With r2SCAN meta-GGA, we obtain for V_O⁰ in Ru₄CdPb₃O₁₄ [R3̄m] (O-rich regime) a formation energy of 0.44 eV. Calculations on a (101̄4)-oriented surface of Cu₆Si [R3̄m] with r2SCAN meta-GGA yield a surface energy of 1.58 J/m². With an optimally tuned hybrid with spin-orbit coupling, we obtain for RbPSeS₂ [Immm] a calculated band gap of 3.13 eV. With r2SCAN+rVV10, we obtain for a (111)-oriented surface of Rh₂ZrScSbTe [P4̄m2] (remark: may be polar) a surface energy of 1.79 J/m².